Calculated properties

1. Nb2Co (I4/mcm, No. 140), +3% (110) biaxial strain, out-of-plane dimension fixed: PET-OMAD-S (machine-learned potential) total energy per atom referenced to zero strain 30.69 meV/atom, mean biaxial stress (tension positive) 10.28 GPa